First-principles data

r2SCAN gives MgPdPt (space group P63/mmc) an absorption of a small sphere in water (400 to 700 nm) of 19 μm²/μm³ and an absorption of a small sphere in water (700 to 1350 nm) of 5.4 μm²/μm³. HSE06 gives triclinic C₁₆H₁₄ClNO₃S (space group No. 1) a calculated least direct gap of 3.40 eV and a calculated band gap with spin-orbit coupling of 3.29 eV.